DFT-r2SCAN predicts that K2Au2Se3S (space group Amm2) has an average electron effective mass of 0.66 mₑ.